First-principles data

formula; space group; method; ΔE_mix vs. I-4 Cu2ZnHfSe4 and I-4 Cu2ZnTiSe4 [meV per atom]
Cu4Zn2HfTiSe8; C2; DFT-PBE; 0.316